Crystal; Space group; Theory; Sizes of spin moments (with spin-orbit coupling, Pu) [μB]
K3Ac3PuSe8; R-3m; r²SCAN+rVV10; 3.99